[r²SCAN] tetragonal Ru4CeB4 (space group P42/n, tetragonal): largest atomic moment = 0.53 μB, magnetisation = 0.00 T, size of the spin polarisation at Fermi level = 0.0 %, lead of parallel spins over the best other order = -5 meV per magnetic atom
[r²SCAN+U] tetragonal CrLaO4 (space group I41/amd, tetragonal): largest atomic moment = 0.75 μB, magnetisation = 0.00 T, lead of parallel spins over the best other order = -9 meV per magnetic atom
[r²SCAN] CuFe(CN)2 (space group R3m): largest atomic moment = 2.82 μB, magnetisation = 0.44 T, size of the spin polarisation at Fermi level = 100 %, lead of parallel spins over the best other order = 20 meV per magnetic atom
[r²SCAN] CeScN2 (space group R-3m): largest atomic moment = 0.45 μB, magnetisation = 0.00 T, size of the spin polarisation at Fermi level = 0.0 %, lead of parallel spins over the best other order = -4.7 meV per magnetic atom
[r²SCAN+rVV10] orthorhombic RuOI2 (space group Immm, orthorhombic): largest atomic moment = 0.67 μB, magnetisation = 0.00 T, size of the spin polarisation at Fermi level = 0.0 %, lead of parallel spins over the best other order = -53 meV per magnetic atom
[GGA-PBE] rhombohedral Hg3GdCs3O6 (space group R-3m, rhombohedral): largest atomic moment = 6.81 μB, magnetisation = 0.21 T, lead of parallel spins over the best other order = 0.0 meV per magnetic atom
[GGA-PBE] cubic SnAuTi (space group F-43m, cubic): largest atomic moment = 0.71 μB, magnetisation = 0.15 T, size of the spin polarisation at Fermi level = 86 %, lead of parallel spins over the best other order = 2 meV per magnetic atom
[r²SCAN] tetragonal Li4N4C (space group P4/mmm, tetragonal): largest atomic moment = 0.40 μB, magnetisation = 0.00 T, lead of parallel spins over the best other order = -4 meV per magnetic atom
[r²SCAN] PrNiO3 (space group Pnma) (remark: 4f moments left out): largest atomic moment = 0.98 μB, magnetisation = 0.21 T, size of the spin polarisation at Fermi level = 100 %, lead of parallel spins over the best other order = 14 meV per magnetic atom
[r²SCAN] NpIr2Ge2 (space group P21/m): largest atomic moment = 3.70 μB, magnetisation = 0.00 T, size of the spin polarisation at Fermi level = 0.0 %, lead of parallel spins over the best other order = -9 meV per magnetic atom
[r²SCAN+U+rVV10] CoCrI4 (space group P21212): largest atomic moment = 3.72 μB, magnetisation = 0.00 T, lead of parallel spins over the best other order = -31 meV per magnetic atom
[r²SCAN] La2NiOsO6 (space group P21/c): largest atomic moment = 1.58 μB, magnetisation = 0.00 T, lead of parallel spins over the best other order = -45.2 meV per magnetic atom
[r²SCAN+rVV10] BaGdThAs3 (space group P3m1): largest atomic moment = 7.03 μB, magnetisation = 0.00 T, lead of parallel spins over the best other order = -1 meV per magnetic atom
[r²SCAN] orthorhombic VPdO3 (space group Cmcm, orthorhombic) (remark: the magnetic order is undecided): largest atomic moment = 0.70 μB, magnetisation = 0.15 T, lead of parallel spins over the best other order = 0.0 meV per magnetic atom
[GGA-PBEsol] ZrCuAl (space group Imma): largest atomic moment = 0.33 μB, magnetisation = 0.15 T, size of the spin polarisation at Fermi level = 8 %, lead of parallel spins over the best other order = 6 meV per magnetic atom
[r²SCAN+U] triclinic TiFe3O6 (space group P1, triclinic): largest atomic moment = 3.95 μB, lead of parallel spins over the best other order = -91.4 meV per magnetic atom